{"compound": "CO adsorbed on silicon (100)-(2×1) terminated with one F per dimer atom", "system": "coverage 0.85 per nm², reacted: its C on 2 Si, inserted into a surface bond, and in the surface 1 Si-Si bond opened", "method": "r2SCAN+rVV10", "remark": "not checked against measurements; other products may be lower", "reactive adsorption energy E_ads vs. gas-phase adsorbate (more negative = stronger binding) [eV]": -0.45}
{"compound": "bis(N,N'-diisopropylacetamidinato)manganese adsorbed on α-cristobalite SiO2(101) with 4.9 single silanols per nm²", "system": "coverage 0.61 per nm², reacted: MnC16H36N4 (with H2 from the surface, on O), 2 Mn-N bonds opened", "method": "ωB97M-V//r2SCAN+rVV10", "remark": "the same calculation in r2SCAN+rVV10 missed its lab check; other products may be lower", "reactive adsorption energy E_ads vs. gas-phase adsorbate (more negative = stronger binding) [eV]": -3.52}